Calculated properties

When Zn substituting for Al in hcp Al (P63/mmc) (1 in 48) is calculated with PET-MAD-S 1.6 (machine-learned potential), the substitution energy E_sub is 0.17 eV.
When a substitutional P impurity at the O site (P_O) (site 2 of 2) in BiLa3O6 (R-3) (1 in every 24 substituted) is calculated with MACE-MPA-0 (machine-learned potential), the substitution energy E_sub is 4.95 eV.
We ran r²SCAN on a substitutional Ti impurity at the vanadium site (Ti_V) (site 1 of 2) in Mo4V3Ta (Pmmm) (1 in every 12 substituted) and found that its substitution energy E_sub is 0.31 eV.
We ran PET-OMat-S (machine-learned potential) on a substitutional C impurity at the B site (C_B) (9-fold site) in NbZrB2 (C2) (1 in every 14 substituted) and found that its substitution energy E_sub is 1.15 eV.
We ran MACE-MPA-0 (machine-learned potential) on a substitutional Ni impurity at the Zn site (Ni_Zn) in Zn3LaMg2 (P6/mmm) (1 in every 18 substituted) and found that its substitution energy E_sub is 0.18 eV.
When Li substituting for Ag (site 1 of 3) in Ag5Cu4 (R3) (1 in 20) is calculated with r²SCAN, the substitution energy E_sub is -0.44 eV.
When Sb substituting for Te in AgHg2InTe4 (I-42m) (1 in 16) is calculated with GAM (remark: doubtful: it includes the strain energy of another functional's geometry), the substitution energy E_sub is 1.06 eV.
When a substitutional La impurity at the Sr site (La_Sr) (18-fold site) in In2Ag9Sr3 (C2/m) (1 in every 6 substituted) is calculated with rMS-RPBEl (remark: doubtful: it includes the strain energy of another functional's geometry), the substitution energy E_sub is -0.01 eV.
We ran GGA-PBEsol on a substitutional Nb impurity at the La site (Nb_La) in T′-CuLa2O4 (I4/mmm) (1 in every 10 substituted) and found that its substitution energy E_sub is 0.57 eV.
When a substitutional Mg impurity at the In site (Mg_In) (site 1 of 2) in In3TiSc12 (P4/mmm) (1 in every 6 substituted) is calculated with vdW-DF3-opt2 (remark: doubtful: it includes the strain energy of another functional's geometry), the substitution energy E_sub is 1.31 eV.
We ran MACE-MPA-0 (machine-learned potential) on a substitutional Li impurity at the Ag site (Li_Ag) (10-fold site) in Ga4Ag8Sr (P-1) (1 in every 16 substituted) and found that its substitution energy E_sub is -0.50 eV.
When Ti substituting for Sc in Mg2Sc3Pd3 (P63/mcm) (1 in 12) is calculated with MACE-MPA-0 (machine-learned potential), the substitution energy E_sub is 0.87 eV.